Compound	Symmetry	System	Functional	Mean outward shift of the defect site's first shell of neighbours [Å]	Largest shift of a host atom [Å]
InSbSeTe₂	R3m	neutral tellurium-site vacancy (V_Te) (next to 3 In), 35-atom simulation cell	PBE+D3(BJ)	0.282	0.286
ordered Al₀.₅Ga₀.₅H₃	Imma	neutral hydrogen-site vacancy (V_H) (next to 2 Ga), 32-atom simulation cell	DFT (PBE)	0.006	0.070
Mo₄S₅SeTe₂	P3m1	neutral molybdenum-site vacancy (V_Mo) (site 4 of 4), 36-atom simulation cell	rev-vdW-DF2	0.028	0.154
W2Mo2S7Se	Pm	neutral Se-on-S antisite (site 6 of 7), 24-atom cell	PBE+D3(BJ)	0.028	0.031
BaH₂Te₂Ti	Pmm2	neutral hydrogen-site vacancy (V_H) (1-fold site), biaxially strained by +0.75% in the (100) plane (ordered-cell indices), supercell of 24 atoms	DFT (PBE)	0.151	0.151
ordered Hf₀.₂₅Ti₁.₇₅N	Amm2	neutral titanium-site vacancy (V_Ti) (site 3 of 4), 24-atom simulation cell	DFT (r2SCAN)	0.038	0.111
Ba₂LaO₆Sb	R-3	neutral antimony-site vacancy (V_Sb), 40-atom simulation cell	DFT (PBEsol)	0.245	0.320
AsIn₃PSb	Cm	neutral indium-site vacancy (V_In) (next to 2 As, 1 P and 1 Sb), 36-atom simulation cell	DFT (PBEsol)	-0.406	0.624
CsF₁₃P₄	I-4	neutral fluorine-site vacancy (V_F) (site 3 of 4), 36-atom simulation cell	DFT (PBE)	-0.003	0.367
O₂Si	Ima2	neutral oxygen-site vacancy (V_O) (site 1 of 3), 36-atom simulation cell	DFT (PBEsol)	-0.316	0.539
LiAgCl2	P3m1	neutral Li vacancy, 36-atom cell	DFT (PBE)	0.222	0.234
MgS	P6₃mc	neutral magnesium-site vacancy (V_Mg) (site 3 of 4), 64-atom simulation cell	DFT (r2SCAN)	0.220	0.323